1. reactant complex of the gas-phase ligand exchange Sc(MeCp)3 + Al(CH3)3 → Sc(MeCp)2(CH3) + Al(MeCp)(CH3)2, singlet state: ωB97X-D3(BJ) Sc–C distance (bond broken in the reaction) 2.45 angstrom, Sc–C Mayer BO (bond cleaved in the reaction) 1.03, Al–C distance (bond broken in the reaction) 1.97 angstrom, Al–C Mayer BO (bond cleaved in the reaction) 1.04, Sc-C bond distance (bond that forms during the reaction) 5.69 angstrom, Mayer bond order for the scandium–carbon bond established in the course of the reaction 0.00